Calculated properties

(11-20)-oriented rhombohedral AlBN2 surface (space group #160), 4.3-Å-thick slab / SevenNet-0 (machine-learned potential) / surface energy: 1.38 J/m2
hausmannite (Mn3O4), Cu(Mn) center (site 1 of 2), substitution level 1/12 / r²SCAN (remark: not the ground state; doubtful: it includes the strain energy of another functional's geometry) / substitution energy: 2.56 eV
trigonal GeSi5 (space group #156) / PET-OMAD-S (machine-learned potential) / volume: 20.4 Å³/atom
orthorhombic SrPbLa4O8 (space group #38) / MACE-MPA-0 (machine-learned potential) / formation energy: -3.06 eV/atom